Calculated properties

crystal; space group; case; theory; remark; result
Si0.5Ge0.5(100)-(2×1), with one H on each dimer atom; -; "band of the scissor of CH2 bonded to C and N (mixed with the antisymmetric deformation of CH3 bonded to C; 2 modes per cell) at the reacting site after the step Si-H* + Hf(NEtMe)4 → Si-Hf(NEtMe)3* + HNEtMe, 1.2 nm² cell"; r2SCAN+rVV10; "one random arrangement of the alloy; the product may have lower forms"; "harmonic wavenumber (intensity-weighted mean) 1457 cm-1; harmonic wavenumber with D in place of H 1054 cm-1"
non-crystalline In–Ga–Zn oxide with [In]:[Ga]:[Zn] = 5:1:3; -; "Zn atom (with a share of the trapped electrons; neighbours O at 1.98, 2.00 and 2.04 Å; nearest metal In at 2.58 Å; 2.99 Å from the defect) at interstitial H (charge -1; as a hydroxyl; nearest metals In at 2.5 Å, In at 2.6 Å, In at 2.6 Å, Ga at 2.7 Å and Zn at 3.0 Å)"; DFT (r2SCAN); "a learned potential made the glass; it may ionize in a larger cell; metals trap two of the electrons, and in HSE06 such forms are almost never as stable as charge +1"; gain of s electrons in the atom's sphere (relative to the same atom without the defect) 0.08
non-crystalline In–Ga–Zn oxide with [In]:[Ga]:[Zn] = 1:2:1; -; O atom (bonded to 2 Ga and 1 Zn at 1.84 to 1.99 Å), melt-quench model no. 7, without defects; DFT (r2SCAN); "such values missed their lab check; a learned potential made the glass"; "quadrupole coupling C_Q of ¹⁷O 5.61 MHz; field-gradient asymmetry η 0.41"
amorphous InGaZnO4 (cooled at 270 K/ps); -; "O atom (bonded to 1 Ga and 3 Zn; 3.16 Å from the defect) at interstitial H (charge +1; as a hydroxyl; nearest metals Zn at 2.3 Å, Zn at 2.6 Å, In at 2.7 Å, Ga at 2.7 Å and Zn at 2.7 Å)"; DFT (r2SCAN); "not checked against measurements; a learned potential made the glass; without the cell's charged background, about 0.2 eV higher per unit of positive charge; with the core hole its sign may differ"; "initial-state O 1s binding-energy shift (relative to its element's mean in the defect-free film) 0.58 eV; initial-state O 1s binding-energy shift (relative to the same atom without the defect) 0.40 eV"
amorphous-phase Ru72Al18C10; -; prepared by the melt-quenching technique; DFT-PBEsol; "some light atoms bonded to each other; a learned potential made the glass"; density 10.0 g/cm³
2H-MoS2; P63/mmc; Ti on Mo's site next to a vacancy of S, 2H polytype, at the measured lattice, charge -2, atom: S with 1 Ti at 2.37 Å and 2 Mo at 2.37 Å, 2.4 Å from the defect; HSE06 ΔSCF on r2SCAN geometries; such values missed their lab check, which had only other elements; core-level S 2p binding-energy shift (relative to the perfect crystal) -1.39 eV
GaAs(110), with one OH on each top Ga and one H on each top As; -; "Cl atom (in Cl3Ti; bonded to Ti; accepting an H bond from O; one of 3 alike) of the adsorbed product of the step O-H* + TiCl4 → O-TiCl3* + HCl, coverage 0.74 per nm²"; PBEsol ΔSCF on r2SCAN+rVV10 geometries; "its lab check passed, but had no case like this; the surface is metastable, as it has a lower form; the product may have lower forms"; core-level Cl 2p3/2 binding energy (from the vacuum level of the adsorbate-free surface, calibrated to one measured line) 204.17 eV
gaseous SeMe(OSiMe3)⁻; -; doublet, anion of: methyl(trimethylsiloxo)selenium; ωB97X-D3(BJ); -; "Hirshfeld charge on the Se atom -0.18 e; Hirshfeld charge on the methyl ligand -0.10 e; Hirshfeld charge on the trimethylsiloxo ligand -0.72 e; Hirshfeld spin population on the Se atom 0.68; Hirshfeld spin population on the methyl ligand 0.04; Hirshfeld spin population on the trimethylsiloxo ligand 0.28"
amorphous ternary oxide containing gallium and zinc in a mole ratio of 2 to 1; -; "Ga atom (bonded to 4 O; 3.33 Å from the defect) at an O vacancy holding two H (charge 0; as two H on metals; the missing O was bonded to 3 Ga; nearest metals Ga at 1.8 Å, Ga at 2.1 Å, Ga at 2.2 Å, Zn at 3.4 Å and Ga at 3.5 Å)"; DFT (r2SCAN); "not checked against measurements; a learned potential made the glass; with the core hole its sign may differ"; "initial-state Ga 1s binding-energy shift (relative to its element's mean in the defect-free film) -0.10 eV; initial-state Ga 1s binding-energy shift (relative to the same atom without the defect) 0.05 eV"
non-crystalline In–Ga–Zn oxide with [In]:[Ga]:[Zn] = 3:1:2; -; "O atom (bonded to 1 In and 2 Ga; 2.65 Å from the defect) at an O vacancy holding one H (charge -1; as H on metal; the missing O was bonded to 1 In and 2 Zn; nearest metals Zn at 1.8 Å, In at 1.9 Å, Zn at 1.9 Å, In at 3.1 Å and Ga at 3.5 Å)"; DFT (r2SCAN); "not checked against measurements; a learned potential made the glass; it may ionize in a larger cell; metals trap two of the electrons, and in HSE06 such forms are almost never as stable as charge +1; without the cell's charged background, about 0.2 eV higher per unit of positive charge; with the core hole its sign may differ"; "initial-state O 1s binding-energy shift (relative to its element's mean in the defect-free film) 0.48 eV; initial-state O 1s binding-energy shift (relative to the same atom without the defect) -0.27 eV"
m-hafnia; -; pair made of an Al atom occupying a Hf lattice site and an O vacancy (Al_Hf–V_O), 3-fold Hf-coordinated O site, mean distance 2.08 Å, total magnetic moment 0 μB for q = +1 and 1 μB for q = 0; DFT (r2SCAN); -; "mass-weighted displacement ΔQ between the charge states (+1/0) 3.38 amu^½ Å; largest displacement of an atom between the charge states (+1/0) 0.22 Å"
amorphous In-Ga oxide (In:Ga = 2:1); -; O atom (bonded to 3 In and 1 Ga at 1.93 to 2.28 Å), defect-free, quenched sample 7; DFT (r2SCAN); "such values missed their lab check; a learned potential made the glass"; "quadrupole coupling C_Q of ¹⁷O 3.20 MHz; field-gradient asymmetry η 0.27"
bare Ge(100), with buckled dimers (p(2×2)); -; "C atom (bonded to 2 H and 2 C; one of 2 alike) of intact adsorbed Ru(EtCp)2, coverage 0.78 per nm²"; r2SCAN on r2SCAN+rVV10 geometries; partly dissociated, with a bond stretched by over 18%; "Bader charge of C (ground state) 0.07 e; Bader charge of C (with the core hole, counting its charge) -1.11 e; adsorbate's gain of Bader electrons with the core hole (which overstates the charge transfer) 0.28; range of the initial-state C 1s shifts over the like atoms (highest less lowest) 0.15 eV"
hexagonal molybdenum monocarbide (MoC); P-6m2; Rh in solid solution, rich limits from the elemental reference phases or the onset of spontaneous vacancy formation, neglecting secondary compound phases; optB86b-vdW on r2SCAN geometries; "the same calculation in r2SCAN missed its lab check; this route is in doubt"; "equilibrium activation energy of diffusion by C vacancies, from its most stable site (Mo-rich) 7.60 eV; equilibrium activation energy of diffusion by C vacancies, from its most stable site (C-rich) 8.95 eV"
amorphous In-Zn oxide (In:Zn = 1:3); -; "O atom (bonded to 4 Zn; 3.86 Å from the defect) at an O vacancy holding one H (charge -1; as H on metal; the missing O was bonded to 1 In and 3 Zn; nearest metals Zn at 1.3 Å, In at 2.0 Å, Zn at 2.1 Å, Zn at 2.3 Å and Zn at 3.1 Å)"; LAK on r2SCAN geometries; "such values missed their lab check; a learned potential made the glass; it may ionize in a larger cell; metals trap two of the electrons, and in HSE06 such forms are almost never as stable as charge +1"; quadrupole coupling C_Q of ¹⁷O 2.11 MHz
Ru(dmbd)(CO)3 adsorbed on Ru(10-15) precovered with 5.9 NH per nm²; -; 1.69 nm² cell, dmbd: 2,3-dimethylbutadiene; rev-vdW-DF2; "the layer rearranges into a higher form than its reference, and a lower one may exist; an adsorbed state may be short-lived; the search may have missed a lower arrangement of the layer"; "net Bader charge on the adsorbate -1.11 e; work function change on adsorption 0.21 eV; highest harmonic wavenumber of the adsorbate 3057 cm-1"
V_Si near the interface of SiO2 on the polar faces of 4H-SiC, model 3; -; SiO2/4H-SiC(0001) (Si-face), interface 1, depth 0.6 Å in the 4H-SiC, coordinated by 3 C + 1 O; HISS; "one site in one model; a metastable level in HSE06; the defect moves or rebonds away from this site; includes a wider rearrangement of the stack; the same calculation in HSE06 missed its lab check"; transition level above valence band of 4H-SiC (0/-1) 2.83 eV
amorphous ternary oxide containing indium and gallium in a mole ratio of 3 to 1; -; "In atom (bonded to 5 O; 3.49 Å from the defect) at interstitial H (charge -1; as H on metal; nearest metals Ga at 1.6 Å, In at 2.3 Å, In at 3.0 Å, Ga at 3.4 Å and In at 3.5 Å)"; HSE06 on r2SCAN geometries; "such values missed their lab check, which had only other elements; a learned potential made the glass; usually not the lowest form at this charge; includes a lasting rearrangement of the glass"; quadrupole coupling C_Q of ¹¹⁵In -268 MHz
hexagonal niobium diboride (NbB2); P6/mmm; Al atom occupying a Nb lattice site (Al_Nb); PBEsol on r2SCAN geometries; not checked against measurements; solution energy (against bulk Al and bulk Nb) 2.38 eV
GaN(10-10), clean; -; band of the O-H stretch of weakly hydrogen-bonded OH bonded to Ga (one mode per cell) at the reacting site after the step H2O(g) → OH* + H* (at two bonded surface atoms (bare Ga and bare N)), cell area 1.3 nm²; rev-vdW-DF2; the product may have lower forms; mean length of the stretching bonds 0.977 Å
aqueous conversion of [Y(C6H5O2)(H2O)6]²⁺ (dodecahedral, singlet, ligand bound by 1 phenolic O and 1 phenolic OH, protonated at coordinated phenolic O) to [Y(C6H5O2)(H2O)7]²⁺ (square antiprismatic, singlet, ligand bound by 1 phenolic O, protonated at phenolic O); -; "balanced by liquid water; ligand, in any protonation state: catecholate"; PBE0-D3(BJ)/SMD//B3LYP-D4 with no outer waters; not checked against measurements; standard Gibbs energy change at 25 °C 10.7 kJ/mol
silicon-I; -; pair made of Pt at a substitutional site and the O interstitial (Pt_Si–O_i), spin-polarized, total moment 0 μB at charge state 0 and 1 μB at charge state -1; HSE06 + one-dimensional multiphonon theory; such values missed their lab check badly, and real capture can be far faster; "direct multiphonon capture cross-section at 300 K (electron capture at charge 0) 6.8e-16 cm²; direct multiphonon capture cross-section at 150 K (electron capture at charge 0) 7e-16 cm²; direct multiphonon capture cross-section at 450 K (electron capture at charge 0) 6e-16 cm²; direct multiphonon capture coefficient at 300 K (electron capture at charge 0) 1.4e-08 cm³/s; activation energy of the capture cross-section near 300 K (electron capture at charge 0) 0.00 eV"
MgZnSe2; P-4m2; Ta on Mg's site, an ordered alloy, with the pure elements as reservoirs; hybrid DFT (HSE06); "a hybrid suits this metal reservoir poorly; not checked against measurements"; "formation energy with Fermi level in mid gap 3.16 eV; most stable charge with Fermi level in mid gap 1 e; formation energy with Fermi level at valence band top (charge +3) -0.13 eV; formation energy with Fermi level at valence band top (charge +2) 0.42 eV; formation energy with Fermi level at valence band top (charge +1) 1.69 eV; formation energy with Fermi level at valence band top (charge 0) 4.48 eV"
ZnTe (F-43m) with Cl on 1.56% of the Te sites (2.8×10²⁰ cm⁻³); -; periodic array of neutral dopants, at the undoped r2SCAN+rVV10 lattice, no spin-orbit coupling; LAK on r2SCAN geometries; "not checked against measurements; the sampled k-points may miss some valleys"; Fermi level above the conduction band edge (undoped host with as many electrons in jellium) 0.395 eV
the gas-phase silylation VCl4 + Si2H6 → V(SiH3)Cl3 + SiH3Cl; -; -; PBE0-D3(BJ) on a saddle from the learned potential OrbMol-v2; "not checked against measurements; DFT didn't confirm this saddle"; transition-state electronic energy relative to the separated reactants (doublet path) 128.2 kJ/mol
Σ27 (552)[1-10] symmetric tilt grain boundary in bcc Nb; -; -; PBEsol + Landauer transport; the same calculation in r2SCAN missed its lab check; "specific resistance 0.619 fΩ m²; mean electron reflection probability 53.8 %; Landauer conductance per area 0.8699 ×10¹⁵ S/m²"
cubic ordered Mg0.25Zn0.75Se; P-43m; Ir atom occupying a Zn lattice site (Ir_Zn), ordered alloy; hybrid DFT (HSE06); a charge may not be stable; highest stable charge 2 e
substitutional Al on an Zr site near the amorphous ZrO2/amorphous Al2O3 interface; -; layer: amorphous ZrO2, distance from interface 1: 1.3 Å, bonded atoms: 7 O; DFT (r2SCAN); "one site in one model; a metastable level in HSE06; the glass itself may hold the carrier; not converged with the cell's size; the same calculation in HSE06 missed its lab check"; transition level above valence band of amorphous ZrO2 (0/-1) 0.32 eV
AlN(10-10), with one F on each top Al and one H on each top N; -; Hf atom (bonded to 4 N, and to 2 F of the surface) of intact adsorbed Hf(NMe2)4, adsorption density 1.08 nm⁻²; r2SCAN ΔSCF on r2SCAN+rVV10 geometries; "not checked against measurements; less sure for a transition metal in a compound"; "core-level Hf 4f7/2 binding-energy shift (relative to Hf bonded to 4 N in gaseous Hf(NMe2)4) 1.39 eV; initial-state part of the Hf 4f7/2 shift (relative to Hf bonded to 4 N in gaseous Hf(NMe2)4) 2.22 eV; final-state (screening) part of the Hf 4f7/2 shift (relative to Hf bonded to 4 N in gaseous Hf(NMe2)4) -0.83 eV"
thermal ALD of NiSi on Ni/Si-terminated NiSi(010) (axes b < a < c) from Ni(CO)4, then Si2Cl6, then H2; -; doses: 10 Pa for 2 s then 100 Pa for 10 s then 100 Pa for 10 s, with 5 s purges; a mean-field microkinetic model on r2SCAN+rVV10//rev-vdW-DF2 (worse than guessing on published processes); "this model missed its lab check; growth from the precursor alone may be false; the model has no sink for the precursor's carbon, so any that stays limits growth; saturation is unsure, as dense layers rebuild the surface; unlimited, CVD-like growth from an endless supply of gas, off the film's composition, with solid C favoured; not yet steady"; "net Ni growth per cycle (300 °C) 1900 atoms/nm²; net Si growth per cycle (300 °C) 0.00 atoms/nm²"
Si-N cleavage reaction in the SiN_x wet etch by aqueous HF (model cluster SiF3-NHSiH3); -; plus 2 explicit H2O, etchant conc. 1 M, proceeding associatively; ωB97M-V/SMD//B3LYP-D4; "this method missed its lab check; in ωB97M-V/SMD it lies below a neighboring minimum, so is no barrier from that side"; Gibbs energy of the second transition state relative to the separated reactants (H transfer, 25 °C) 9.1 kJ/mol
amorphous ternary oxide containing indium and zinc in a mole ratio of 5 to 1; -; "Zn atom (bonded to 4 O; 3.82 Å from the defect) at an O vacancy holding one H (charge -1; as H on metal; the missing O was bonded to 3 In; nearest metals In at 1.8 Å, In at 2.1 Å, In at 2.4 Å, In at 3.4 Å and In at 3.6 Å)"; LAK on r2SCAN geometries; "such values missed their lab check; a learned potential made the glass; it may ionize in a larger cell; metals trap two of the electrons, and in HSE06 such forms are almost never as stable as charge +1"; quadrupole coupling C_Q of ⁶⁷Zn -19.8 MHz